Simulation summary

PBEsol gives BaZn5 (space group P6/mmm) a V/N of 20.2 Å^3/atom.